DFT results

DFT-PBEsol run on Ag6NiRh2Au3 (Cmmm) finished: net magnetic moment μ = 0.09 Bohr magnetons per atom
DFT-PBEsol run on HoAu2 (I4/mmm) finished: net magnetic moment μ = 1.24 Bohr magnetons per atom
BEEF-vdW run on CoPt₃ (100) (#139), 5.7 Å thick film finished: net magnetic moment μ = 0.75 Bohr magnetons per atom
TASK run on Rb2NaMnH6 (P-3m1), (11-20) surface, 5.9 Å film finished: net magnetic moment μ = 0.40 Bohr magnetons per atom
r2SCAN+D3(BJ) run on V₂Sn₂S₃Se₅ (#8) finished: net magnetic moment μ = 0.17 Bohr magnetons per atom
DFT (r2SCAN) run on YIr2O6 (P-31m), (11-20) surface, 10.4 Å film (remark: not the ground state; doubtful: the cells may differ in a second way, such as a distortion that only some of them made, so their differences needn't come from the stated change) finished: net magnetic moment μ = 0.11 Bohr magnetons per atom
DFT-PBEsol run on Ti2Cr2C3 (R-3m), (10-11) surface, 12.7 Å film finished: net magnetic moment μ = 0.08 Bohr magnetons per atom
DFT-PBEsol run on Y₂CoAl (110) (#123), 7.2 Å thick film finished: net magnetic moment μ = 0.07 Bohr magnetons per atom
mBEEF run on L10 FeNi (110) (#123), 5.2 Å thick film finished: net magnetic moment μ = 1.87 Bohr magnetons per atom
DFT (r2SCAN) run on Co₃Si (100) (#59), 7.9 Å thick film finished: net magnetic moment μ = 1.18 Bohr magnetons per atom
DFT-PBEsol run on CoCu2Al3 (P3m1), (11-20) surface, 6.8 Å film finished: net magnetic moment μ = 0.13 Bohr magnetons per atom
DFT-PBEsol run on silver nickel oxide, (001)-oriented film, around 7 Å in thickness, indices relative to the ordered structure's axes finished: net magnetic moment μ = 0.24 Bohr magnetons per atom
DFT (r2SCAN) run on cubic perovskite KUO₃ finished: net magnetic moment μ = 0.20 Bohr magnetons per atom
DFT (r2SCAN) run on ZrNbFe₂Co₂ (#44) (remark: doubtful) finished: net magnetic moment μ = 0.79 Bohr magnetons per atom
r2SCAN+rVV10 run on RuIr₄Co₃ (#123) finished: net magnetic moment μ = 0.93 Bohr magnetons per atom
DFT-PBEsol run on VFePt₂ (#59) (remark: doubtful) finished: net magnetic moment μ = 0.47 Bohr magnetons per atom
HSE03 run on ZrVS₄ (#7) finished: net magnetic moment μ = 0.17 Bohr magnetons per atom
hybrid DFT (HSE06) run on Na₃ErCl₆ (010) (#14), 7.3 Å thick film finished: net magnetic moment μ = 0.30 Bohr magnetons per atom
DFT-PBEsol run on V₄Pd₄Ag₃Au (#5) (remark: doubtful) finished: net magnetic moment μ = 0.01 Bohr magnetons per atom
BEEF-vdW run on V₅Co₈ (10-11) (#166), 11.8 Å thick film (remark: doubtful) finished: net magnetic moment μ = 0.23 Bohr magnetons per atom
HSE12s run on Hf₂CrN₃ (010) (#71), 8.9 Å thick film finished: net magnetic moment μ = 0.42 Bohr magnetons per atom
DFT (r2SCAN) run on Fe₂PdNi₆ (#12) finished: net magnetic moment μ = 1.15 Bohr magnetons per atom
DFT-PBEsol run on CsPrS₂ (#166) finished: net magnetic moment μ = 0.50 Bohr magnetons per atom
SOGGA run on Ti₃Co₂Cu (#123) finished: net magnetic moment μ = 0.00 Bohr magnetons per atom